PBE0-D3(BJ) gives gaseous YPh3 a r(Y-C) between the central atom and the ligand of 2.309 angstrom, a q(Y) of the central atom, IAO of 1.22 e and a net Bader charge on the Y center of 2.03 e.